Calculated properties

At the r²SCAN level, an In atom (bonded to 5 O; to 4 O without the defect; 2.98 Å from the defect) at interstitial H (charge -1; as a hydroxyl; nearest metals Ga at 2.6 Å, Ga at 2.7 Å, Zn at 2.8 Å, In at 2.9 Å and In at 3.0 Å) in low-density amorphous InGaZnO4 (5.53 g/cm³) (remark: such values missed their lab check, which had only other elements; a learned potential made the glass; metals trap two of the electrons, and in HSE06 such forms are almost never as stable as charge +1; includes a lasting rearrangement of the glass) shows a C_Q (e²qQ/h) of ¹¹⁵In of -174 MHz and a quadrupole asymmetry parameter η of 0.55.